First-principles data

DFT-PBEsol run on wurtzite CdSe, at p = 6 GPa (remark: without LO-TO splitting) finished: ω_max(Γ) = 216 1/cm